First-principles data

At the RPBE on rescaled r2SCAN geometries level, brittle cleavage parallel to the (100) crystallographic plane of VC (vanadium carbide) (Fm-3m, #225) (cleaved between atomic layers 2.07 Å apart, each surface terminated by both V and C) (remark: not checked against measurements) shows a Griffith work of fracture after relaxation in a 1×1 in-plane cell (both fracture surfaces together) of 2.01 J/m^2, a sum of the unrelaxed surface energies of the two cleavage faces (γ1 + γ2) of 2.83 J/m^2 and a σ_max of the rigid traction–separation curve (estimated at the r²SCAN peak position) of 29.0 GPa.